First-principles data

ordered KBeAs0.5P0.5 (#187), neutral beryllium-on-arsenic antisite defect (Be(As)), 24-site supercell by TPSS -> theoretical highest occupied to lowest unoccupied eigenvalue gap 0.000 eV
Co2HfSi2 (I4/mmm), (100) surface, 7.5 Å film by PBE -> DOS within ~0.2 eV of EF 0.999 states/eV per atom
ordered Mo0.5W0.5VO4 (#1) by r2SCAN -> ρ_calc 6.787 g cm⁻³, average distance from each atom to its closest neighbor 1.911 Å, cell length a 4.734 Å, b 5.465 Å, c-axis lattice parameter 5.501 Å, average distance between W and its 6 nearest neighbours 1.970 Å
ordered Na0.5Li0.5AlSe2 (#20), neutral vacancy on the sodium sublattice (V(Na)), 32-atom supercell, referenced to the pure elements by WC (remark: doubtful: it includes the strain energy of another functional's geometry) -> E_form 2.97 eV
(11-20) trigonal LiNbO3 surface, 10.3 Å slab by WC -> ionization energy 6.87 eV
monoclinic InSe (C2/m) by PBE+D3(BJ) -> cell length a 11.89 Å, b 4.140 Å, c-axis lattice parameter 4.502 Å, ρ_calc 6.212 g cm⁻³, average distance from each atom to its closest neighbor 2.689 Å, lattice angle β of the conventional cell 110.8 °; vs experimental value: InSe (phase not stated): density 5.55 g/cm³
YScB2O6 (R-3), neutral Y vacancy, 40-atom cell by PBEsol -> total spin moment ms of the cell 3 μB, highest spin magnetic moment among all atomic sites 0.264 μB
(010) marcasite FeTe2 surface (#58), 15.4 Å slab by PBE -> DOS within ~0.2 eV of EF 0.604 states/eV per atom, electron spin polarization in an energy window around EF -51.79 %, highest spin magnetic moment among all atomic sites 1.743 μB